Simulation summary

Compound & Space group & System & Method & Result \\
\hline
orthorhombic intermetallic PtPd8Sn2(001) surface & Immm, no. 71 & 17.8 Å slab & r²SCAN-L & calculated VBM–CBM gap 0.00 eV \\
monoclinic copper tin telluride (Cu2SnTe3) & Cm, no. 8 & lead incorporated on the tin sublattice, on 1 of 5 sublattice sites & r2SCAN & average DOS within approximately ±0.4 eV of the Fermi level 0.242 states/eV per atom \\